First-principles data

formula  space group  system  functional  remark  result
monoclinic HfO2  P21/c  Ti on Hf's site next to interstitial O, charge -1, spin 1/2, about C1 symmetry, nucleus: O with 2 O at 2.03 to 2.30 Å and 3 Hf at 2.12 to 2.32 Å, part of the defect and with the most spin  r2SCAN on HSE06 geometries  this charge is never the stable one; in a test radical the isotropic part was over 25% off the all-electron value  ¹⁷O A<sub>iso</sub> -88.3 MHz; ¹⁷O anisotropic HFCC A<sub>aniso</sub> (A∥ = A<sub>iso</sub> + 2A_aniso) -92.2 MHz
quartz (silicon dioxide)  P3<sub>2</sub>21, No. 154  Al-Zr pair (Al<sub>Si</sub>–Zr<sub>Si</sub>), charge 0, spin 1/2, about C1 symmetry, nucleus: O with 2 Si at 1.61 to 1.62 Å, 4.75 Å from the atom with the most spin  HSE  HSE06, which gave the structure, may spread the hole too far  ¹⁷O A<sub>iso</sub> -0.24 MHz; ¹⁷O anisotropic HFCC A<sub>aniso</sub> (A∥ = A<sub>iso</sub> + 2A_aniso) -3.84 MHz; ¹⁷O quadrupole coupling constant -5.07 MHz; η 0.36; net spin within the atom's Voronoi cell 0.020 electrons; atomic p spin population ρ<sub>p</sub> (PAW sphere) 0.019 electrons
m-zirconium dioxide  -  Si-O pair (Si<sub>Zr</sub>–O<sub>i</sub>), charge -1, spin 1/2, about C1 symmetry, nucleus: O with 3 Zr at 2.09 to 2.15 Å, 2.66 Å from the atom with the most spin  PBEsol on HSE06 geometries  this charge is never the stable one  ¹⁷O A<sub>iso</sub> -6.40 MHz; ¹⁷O anisotropic HFCC A<sub>aniso</sub> (A∥ = A<sub>iso</sub> + 2A_aniso) -3.04 MHz; ¹⁷O quadrupole coupling constant 0.83 MHz; net spin within the atom's Voronoi cell 0.019 electrons
corundum (aluminum oxide)  -  W interstitial, charge +2, spin 1, about S6 symmetry, nucleus: O with 4 Al at 1.89 to 2.17 Å and 1 W at 2.08 Å, 2.08 Å from the atom with the most spin, mean of 6 alike  DD-PBE0 on HSE06 geometries  -  ¹⁷O A<sub>iso</sub> 0.23 MHz; ¹⁷O anisotropic HFCC A<sub>aniso</sub> (A∥ = A<sub>iso</sub> + 2A_aniso) 2.66 MHz; ¹⁷O quadrupole coupling constant 1.45 MHz; net spin within the atom's Voronoi cell 0.076 electrons
HfZrO4  Pc  Ga on Hf's site next to a vacancy of O, polar orthorhombic phase, Hf and Zr in alternate (001) planes, charge 0, spin 1/2, on the O site with 2 Hf and 1 Zr at a mean 2.11 Å, about C1 symmetry, nucleus: O with 1 Ga at 2.06 Å, 2 Zr at 2.14 to 2.28 Å and 1 Hf at 2.21 Å, 2.06 Å from the atom with the most spin  DD-PBE0 on HSE06 geometries  this charge is never the stable one  ¹⁷O A<sub>iso</sub> -44.5 MHz; ¹⁷O anisotropic HFCC A<sub>aniso</sub> (A∥ = A<sub>iso</sub> + 2A_aniso) -6.36 MHz; ¹⁷O quadrupole coupling constant -1.74 MHz; net spin within the atom's Voronoi cell 0.046 electrons